We ran vdW-DF2 on AlMe3 adsorbed on bare Pt(111) (0.94 intact molecules per nm²) (remark: the same calculation in r2SCAN+rVV10 missed its lab check; at best metastable, as a reacted form is lower in r2SCAN+rVV10) and found that its adsorption energy referenced to ½ (AlMe3)2 is -0.38 eV.
We ran rev-vdW-DF2//r2SCAN+rVV10 on AlCl3 adsorbed on fluorinated bixbyite In2O3(111), with 10.1 F per nm² (coverage 0.56 per nm², intact) (remark: not checked against measurements; one of several forms of this termination; a bond of the surface opens) and found that its binding energy relative to ½ Al2Cl6 (negative = more stable than ½ Al2Cl6) is -1.82 eV.
We ran rev-vdW-DF2//r2SCAN+rVV10 on AlMe3 adsorbed on 4H-SiC(000-1), with one H on each top C atom (1.02 intact molecules per nm²) (remark: not checked against measurements) and found that its adsorption energy referenced to ½ (AlMe3)2 is 0.02 eV.
When one Ar atom on free-standing graphene with a six-atom hole (one ring) whose 6 rim atoms each carry one H is calculated with RPBE-D3(0) on r2SCAN+rVV10 geometries (remark: r2SCAN+rVV10 missed its lab check on the few such cases measured), the energy of physisorption (negative if energetically favourable) is -0.114 eV.
We ran rev-vdW-DF2 on r2SCAN+rVV10 geometries on one CO molecule on free-standing monolayer h-BN with a six-atom hole (one ring) whose 6 rim atoms each carry one H (remark: r2SCAN+rVV10 missed its lab check on the few such cases measured) and found that its adsorption energy (in its physisorption well on the way out, negative if bound) is -0.115 eV and its adsorption energy (in its physisorption well on the way in, negative if bound) is -0.105 eV.
When atomic Si on the ferromagnetic Co(0001) surface (2.1 × 10¹⁴ Si atoms/cm², lowest-energy position) is calculated with rev-vdW-DF2 (remark: this method missed its lab check on pure metals), the adsorption energy (Si taken from solid Si, negative if exothermic) is -0.35 eV.
When AlMe3 adsorbed on hydroxylated hexagonal La2O3(0001), with 10.0 OH per nm² (0.83 intact molecules per nm²) is calculated with RPBE-D3//r2SCAN+rVV10 (remark: not checked against measurements; one of several forms of this termination; the surface is metastable, as it has a lower form; a bond of the surface opens), the adsorption energy referenced to ½ (AlMe3)2 is -1.39 eV.
We ran r2SCAN+rVV10 on the reaction GaCl(g) → GaCl* (adsorption of a growth species) on clean Ge(001)-(2×1) surface (lateral cell area of 2.56 nm²) (remark: not checked against measurements) and found that its energy of adsorption (negative when energetically favourable) is -1.49 eV.
When AlMe2Cl adsorbed on Si(100)-(2×1), with one OH and one H on each dimer, and every OH on the same side of the row (0.85 intact molecules per nm²) is calculated with RPBE-D3//r2SCAN+rVV10 (remark: not checked against measurements), the adsorption energy referenced to ½ [Me2AlCl]2 is -0.75 eV.
When atomic C on the Ru/Si-terminated CsCl-type RuSi(110) surface (1.4 × 10¹⁴ C atoms/cm², lowest-energy position) is calculated with BEEF-vdW on rescaled rev-vdW-DF2 geometries (remark: the same calculation in rev-vdW-DF2 missed its lab check on pure metals), the adsorption energy E_ads of C referenced to CH4(g) − 2 H2(g) (negative when exothermic) is 2.46 eV.
When AlMe3 adsorbed on α-cristobalite SiO2(101) with 4.9 Si-CH3 per nm² (0.61 intact molecules per nm²) is calculated with ωB97M-V//r2SCAN+rVV10 (remark: not checked against measurements), the adsorption energy referenced to ½ (AlMe3)2 is 0.03 eV.
When BH3 adsorbed on bare monoclinic ZrO2(-111) (coverage 0.75 per nm², intact) is calculated with ωB97M-V//r2SCAN+rVV10 (remark: not checked against measurements), the binding energy relative to ½ B2H6 (negative = more stable than ½ B2H6) is -1.34 eV.
When AlMe2Cl adsorbed on graphite(0001) (coverage 0.77 per nm², intact) is calculated with rev-vdW-DF2//r2SCAN+rVV10 (remark: not checked against measurements), the adsorption energy referenced to ½ [Me2AlCl]2 is 0.12 eV.
When atomic Si on the Al-terminated RuAl(100) surface (1.4 Si atoms/nm², most stable site) is calculated with r2SCAN+rVV10 on rescaled rev-vdW-DF2 geometries (remark: the same calculation in rev-vdW-DF2 missed its lab check on pure metals), the adsorption energy (Si taken from solid Si, negative if exothermic) is 0.21 eV.
When the reaction AlCH3(g) → AlCH3* (adsorption of a growth species) on clean (2×2)-reconstructed GaN(000-1) with gallium adatoms (lateral cell area of 1.05 nm²) is calculated with RPBE//r2SCAN+rVV10 (remark: not checked against measurements; a bond of the slab itself opens), the energy of adsorption (negative when energetically favourable) is -4.52 eV.
We ran rev-vdW-DF2//r2SCAN+rVV10 on AlMe3 adsorbed on GaAs(100)-(2×2), ending in As dimers with one H each (0.78 intact molecules per nm²) (remark: not checked against measurements) and found that its adsorption energy referenced to ½ (AlMe3)2 is -0.32 eV.
When AlMe2Cl adsorbed on fluorinated anatase TiO2(101), with 5.2 terminal F and 5.2 bridging F per nm² (0.86 intact molecules per nm²) is calculated with rev-vdW-DF2//r2SCAN+rVV10 (remark: not checked against measurements; a bond of the surface opens), the adsorption energy referenced to ½ [Me2AlCl]2 is 0.00 eV.
When AlMe3 adsorbed on TiN(111), with a full layer of NH in the places of the next N (1.08 intact molecules per nm²) is calculated with vdW-DF2 (remark: not checked against measurements; an idealized termination), the adsorption energy referenced to ½ (AlMe3)2 is -0.26 eV.
We ran rev-vdW-DF2 on atomic silicon on Rh(100) (1.7 × 10¹⁴ Si atoms/cm², lowest-energy position) (remark: this method missed its lab check on pure metals) and found that its adsorption energy (Si taken from solid Si, negative if exothermic) is -2.00 eV.
When one Ne atom on free-standing graphene with a ten-atom hole (two fused rings) whose 8 rim atoms each carry one H is calculated with rev-vdW-DF2 on r2SCAN+rVV10 geometries (remark: r2SCAN+rVV10 missed its lab check on the few such cases measured), the energy of physisorption (negative if energetically favourable) is -0.043 eV.
We ran r2SCAN+rVV10 on the reaction InCH3(g) → InCH3* (adsorption of a growth species) on H-covered InP(001)-2×2 (one H on each dimer, 1.39 nm² cell) (remark: not checked against measurements) and found that its adsorption energy (negative if bound) is -0.88 eV.
When the reaction GaCH3(g) → GaCH3* (adsorption of a growth species) on clean AlN(000-1)-2×2 with Al adatoms (1.00 nm² cell) is calculated with r2SCAN+rVV10 (remark: not checked against measurements), the energy of adsorption (negative when energetically favourable) is -2.61 eV.
When AlMe2Cl adsorbed on a free monolayer of WS2 (coverage 0.72 per nm², intact) is calculated with rev-vdW-DF2//r2SCAN+rVV10 (remark: not checked against measurements), the adsorption energy referenced to ½ [Me2AlCl]2 is 0.11 eV.
When AlMe2Cl adsorbed on bare Cu(110) (coverage 0.93 per nm², intact) is calculated with r2SCAN+rVV10 (remark: this method missed its lab check), the adsorption energy referenced to ½ [Me2AlCl]2 is -1.31 eV.
We ran rev-vdW-DF2//r2SCAN+rVV10 on AlCl3 adsorbed on chlorinated α-Al2O3(0001), with 5.1 terminal Cl and 5.1 bridging OH per nm² (0.73 intact molecules per nm²) (remark: not checked against measurements) and found that its binding energy relative to ½ Al2Cl6 (negative = more stable than ½ Al2Cl6) is 0.03 eV.
When atomic carbon adsorbed on the silicon-terminated (011) surface of PtSi (axes b < a < c, 1.3 C atoms/nm², most stable site) is calculated with BEEF-vdW on rescaled rev-vdW-DF2 geometries (remark: the same calculation in rev-vdW-DF2 missed its lab check on pure metals), the adsorption energy E_ads of C referenced to CH4(g) − 2 H2(g) (negative when exothermic) is 3.36 eV.
We ran r2SCAN+rVV10 on AlMe2Cl adsorbed on fluorinated bixbyite Y2O3(111), with 9.3 F per nm² (0.52 intact molecules per nm²) (remark: not checked against measurements; one of several forms of this termination) and found that its adsorption energy referenced to ½ [Me2AlCl]2 is -1.94 eV.
When one O2 molecule on free-standing monolayer 1H-MoS2 with one S vacancy in the upper face is calculated with HSE06-D3(BJ) on r2SCAN+rVV10 geometries (remark: r2SCAN+rVV10 missed its lab check on the few such cases measured; the molecule can also react with the sheet), the adsorption energy (in its physisorption well on the upper side, negative if bound) is -0.157 eV.
When bare Ag(111) with adsorbed AlMe2Cl (0.87 intact molecules per nm²) is calculated with rev-vdW-DF2 (remark: the same calculation in r2SCAN+rVV10 missed its lab check), the adsorption energy referenced to ½ [Me2AlCl]2 is -0.13 eV.
When AlMe3 adsorbed on amorphous Ta2O5 with 4.7 OH per nm² (0.79 intact molecules per nm²) is calculated with RPBE-D3//r2SCAN+rVV10 (remark: not checked against measurements; one small patch, and a learned potential made the glass; the surface is metastable, as it has a lower form), the adsorption energy referenced to ½ (AlMe3)2 is -1.25 eV.
When C adsorbed on Co/Si-terminated CoSi2(110) (1.2 × 10¹⁴ C atoms/cm², lowest-energy position) is calculated with r2SCAN+rVV10 on rescaled rev-vdW-DF2 geometries (remark: the same calculation in rev-vdW-DF2 missed its lab check on pure metals), the adsorption energy E_ads of C referenced to CH4(g) − 2 H2(g) (negative when exothermic) is 2.41 eV.
When atomic F on the W(110) surface (1.8 F atoms/nm², most stable site) is calculated with r2SCAN+rVV10 on rescaled rev-vdW-DF2 geometries (remark: the same calculation in rev-vdW-DF2 missed its lab check on pure metals), the adsorption energy (F taken from gaseous HF minus ½ H2, negative if exothermic) is -1.30 eV.